formula, space group, system, theory, remark, result
As2Ga2P2SiZn, "Fmm2, #42", -, HISS, -, "highest zone-center phonon frequency of the computed cell 479.8 cm^-1; energy of mixing ΔE_mix (reference states: ZnGa2SiAs4 and ZnGa2SiP4, both in space group I-42m) 8.712 meV atom⁻¹"
AgCdKSe2, "P2/c, #13", -, RS-DDH, -, calculated energy band gap 2.9 eV
BCl2CsO3Zn2, "R32, #155", -1.5% biaxial (0001) strain at constant perpendicular cell length, GW (G0W0@HSE06), -, calculated smallest direct gap 7.502 eV
trigonal BaSi2, P-3m1, -1.5% biaxial strain in the (11-20) plane, r2SCAN+SOC, -, DOS near EF (about ±0.2 eV) 0.303 states/eV per atom; energy relative to the unstrained structure 4.119 meV atom⁻¹; average of the two in-plane principal stresses (tension taken as positive) -1.752 GPa
NiRuZn2, "P4/mmm, #123", -, DFT (PBEsol), -, wavenumber of the lowest-lying optical phonon at the Brillouin zone centre (negative if imaginary) 171.6 cm^-1
InAl5As3Sb3, P3m1, -, TASK, -, hole eff. mass (directional harmonic avg.) 0.278 m0
CaCd2Zn2Te5, R3m, -1.5% uniaxial strain along [0001], HSE06 hybrid DFT, -, V/N 34 Å3/atom
Nb4NiPd3Ta4, "I4mm, #107", -, r2SCAN meta-GGA, -, bulk modulus B0 202 GPa
Ti3Ir2Ge3, P-62m, -, r2SCAN meta-GGA, -, DOS near EF (about ±0.2 eV) 0.684 states/eV per atom
ordered Cs0.5Rb0.25K0.25Cl, "P2/m, #10", -, PBEsol+D3(BJ), -, formation enthalpy -2.3 eV atom⁻¹
Ba10CaLa, "I4/mmm, #139", -, DFT (PBEsol), without LO-TO splitting, top zone-centre optical mode 113 cm^-1
CuHfInNi, "F-43m, #216", -1% equibiaxial strain in (001), PET-OMat-S (machine-learned potential), -, wavenumber of the lowest-lying optical phonon at the Brillouin zone centre (negative if imaginary) 126.7 cm^-1
Co4NiTi, "F-43m, #216", at the lattice parameters of TiIrCo4, DFT (PBEsol), doubtful; without LO-TO splitting, top zone-centre optical mode 394 cm^-1
Ba2ZnP2, Ibam, -, HSE06 hybrid DFT, -, highest zone-center phonon frequency of the computed cell 273.1 cm^-1
ordered In0.5Ga0.5S0.25Se0.75, "Pm, #6", -3% equibiaxial strain in (001), r2SCAN+D3(BJ), -, calculated smallest direct gap 1.682 eV
BaF6Si, "Fm-3m, #225", +1.5% equibiaxial strain in (001), HISS, -, calculated smallest direct gap 9.990 eV